Simulation summary

cubic boron nitride in F-43m, in tension along [100], other stresses relaxed by r2SCAN (remark: past the first instability in r2SCAN) → transverse strain ε_[010] under an applied tensile strain of 27.5% -0.7 %, transverse strain ε_[010] under an applied tensile strain of 30% -0.5 %, transverse strain ε_[010] under an applied tensile strain of 32.5% -0.2 %, transverse strain ε_[010] under an applied tensile strain of 35% 0.1 %, transverse strain ε_[010] under an applied tensile strain of 37.5% 0.5 %, transverse strain ε_[010] under an applied tensile strain of 40% 0.9 %
hexagonal aluminium nitride in P63mc, wurtzite structure, in tension along [0001], other stresses relaxed by r2SCAN → transverse strain perpendicular to the loading direction and to [2-1-10] at 15% tensile strain -1.3 %, transverse strain perpendicular to the loading direction and to [2-1-10] at 15.8% tensile strain -1.3 %, transverse strain perpendicular to the loading direction and to [2-1-10] at 17.5% tensile strain -1.2 %, transverse strain perpendicular to the loading direction and to [2-1-10] at 20% tensile strain -1.0 %
cubic titanium(III) nitride in Fm-3m, under a constant hydrostatic tension of 2 GPa, in tension along [100], other stresses relaxed, stress and strain counted from the hydrostatic state by r2SCAN (remark: past the first instability in r2SCAN) → transverse strain ε_[010] under an applied tensile strain of 10% -1.5 %, transverse strain ε_[010] under an applied tensile strain of 12.5% -1.8 %, transverse strain ε_[010] under an applied tensile strain of 15% -2.1 %, transverse strain ε_[010] under an applied tensile strain of 17.5% -2.4 %
SrTiO3 in Pm-3m, cubic perovskite structure, in tension along [110], other stresses relaxed by r2SCAN (remark: in r2SCAN the structure is unstable, or nearly so, even before it's strained; run without spin, though a magnetic state lies lower at the highest stress) → transverse strain perpendicular to the loading direction and to [001] at 30% tensile strain -1.5 %, transverse strain perpendicular to the loading direction and to [001] at 32.5% tensile strain -1.4 %, transverse strain perpendicular to the loading direction and to [001] at 35% tensile strain -1.2 %, transverse strain perpendicular to the loading direction and to [001] at 37.5% tensile strain -1.1 %, transverse strain perpendicular to the loading direction and to [001] at 40% tensile strain -1.1 %, transverse strain perpendicular to the loading direction and to [001] at 42.5% tensile strain -1.1 %